formula & symmetry & theory & total magnetic moment per atom [μB/atom] \\
\hline
In2CuGeO6 & P-6m2 & PBEsol & 0.11 \\